Computed values

Formula  Space group  Case  Theory  ¹⁷O quadrupolar coupling constant C<sub>Q</sub> [MHz]  Atomic spin population (Voronoi partitioning) [electrons]
sapphire (aluminum oxide)  -  Mg–Hf defect pair (MgAl–HfAl), charge -1, spin 1/2, about C3 symmetry, nucleus: O with 3 Al at 1.83 to 1.96 Å and 1 Hf at 2.05 Å, 2.05 Å from the atom with the most spin, mean of 3 alike  r2SCAN on HSE06 geometries  2.62  0.046
ordered Hf<sub>0.5</sub>Zr<sub>0.5</sub>O<sub>2</sub>  Pc, monoclinic  N–Mg defect pair (NO–MgHf), polar orthorhombic phase, Hf and Zr in alternate (001) planes, charge +2, spin 1/2, on the O site with 2 Hf and 1 Zr at a mean 2.11 Å, about C1 symmetry, nucleus: O with 1 N at 1.36 Å, 2 Zr at 2.25 to 2.40 Å and 1 Mg at 2.33 Å, 1.36 Å from the atom with the most spin  r2SCAN on HSE06 geometries  -12.6  0.132